Calculated properties

crystal	symmetry	functional	theoretical band gap [eV]
LaPt3Ga2	P6/mmm	DFT-r2SCAN	0.00